Computed values

Task: estimate the r2SCAN meta-GGA result for RhIrIn₂ (P4/mmm, No. 123).
Answer: g(EF) 0.43 per eV per atom

Q: What does r2SCAN meta-GGA give for Zr2Ga3 (Fdd2)?
A: The plasma frequency is 3.31 eV, the rms band velocity at the Fermi level is 4.08 ×10⁵ m/s, the figure of merit ρ0λ is 19.7 ×10⁻¹⁶ Ω m², the lowest Drude plasma frequency is 2.58 eV, the largest intraband plasma frequency is 4.09 eV and the ρ0λ along the best axis is 13.7 ×10⁻¹⁶ Ω m².